Calculated properties

Compound  Case  Method  Remark  Result
pristine β-Si<sub>3</sub>N<sub>4</sub>(0001)  surface Si atom (bonded to 3 N, and to Cl of the adsorbate; 0.3 Å below the adsorbate-free surface's top heavy atom) beside reacted BCl3 (split into BCl2 (on N and Si) and Cl (on Si)), 0.67 nm⁻² coverage  r2SCAN+rVV10  the surface is metastable, as it has a lower form; other products may be lower  shortest bond length Si-N 1.61 Å; longest bond length Si-N 1.77 Å; bond length Si-Cl (to the adsorbate) 2.32 Å
hydroxyl-covered monoclinic ZrO<sub>2</sub>(-111) with a bridging OH density of 4.5 × 10¹⁴ cm⁻²  Si atom (bonded to 2 N and 2 C) of intact adsorbed SiMe2(NMe2)2, 0.75 nm⁻² coverage  r2SCAN+rVV10  a bond of the surface opens  shortest bond length Si-N 1.79 Å; longest bond length Si-N 1.80 Å; shortest bond length Si-C 1.87 Å; longest bond length Si-C 1.88 Å; height above the adsorbate-free surface's top heavy atom 1.9 Å